Q: What does DFT (PBEsol) give for the (100) facet of BaAl$_4$ (I4/mmm) (13.6 Å thick film)?
A: The WF is 3.5 eV.